{"compound": "In2O3 in its bulk form", "space_group": "Ia-3", "system": "etch reaction 1/2 In2O3(s) + 3 CF3COOH(g) → In(CF3COO)3(g) + 1.5 H2O(g)", "method": "r2SCAN+rVV10", "overall reaction energy per atom removed [eV]": 0.41}
{"compound": "HfF4(100) facet", "system": "reaction Hf* + 4 F* + C2H6(g) → Hf vacancy + HfF3(C2H5)(g) + HF(g) at a top Hf atom (originally bonded to 6 F), 1.52 nm² supercell", "method": "RPBE//r2SCAN+rVV10", "remark": "r2SCAN+rVV10 missed its lab check on which materials etch", "overall reaction energy per atom removed [eV]": 3.12}
{"compound": "(-111) face of β-ZrF4", "system": "reaction Zr* + 4 F* + Si(CH3)3(OCH3)(g) → Zr vacancy + ZrF3(OCH3)(g) + SiF(CH3)3(g) at a top Zr atom (originally bonded to 6 F), 1.80 nm² supercell", "method": "HSE06-D3(BJ)//r2SCAN+rVV10", "remark": "r2SCAN+rVV10 missed its lab check on which materials etch", "overall reaction energy per atom removed [eV]": 2.23}
{"compound": "adsorbate-free wurtzite ZnO(10-10)", "system": "reaction Zn* + 2 HCl(g) + NMe3(g) → Zn vacancy holding 2 H + ZnCl2(NMe3)(g) at a top Zn atom (originally bonded to 3 O), 1.34 nm² supercell", "method": "RPBE//r2SCAN+rVV10", "remark": "not checked against measurements", "overall reaction energy per atom removed [eV]": -2.19}